Computed values

Compound; Symmetry; Functional; Result
NiTe (nickel monotelluride); I4/m, No. 87; r2SCAN meta-GGA; "DOS near E_F (about ±0.2 eV) 0.644 states/eV per atom; G_H 26.87 GPa; Young's modulus E in the Hill approximation 72.66 GPa; elastic tensor component C11 94.33 GPa; elastic tensor component C12 69.43 GPa; elastic tensor component C13 63.41 GPa"
HfCuGa; P6̄2m, No. 189; LDA (VWN); DOS near E_F (about ±0.2 eV) 0.292 states/eV per atom